compound	space group	system	method	vacuum work function [eV]
Bi3Se4	R-3m	(0001) surface	r2SCAN+rVV10	4.67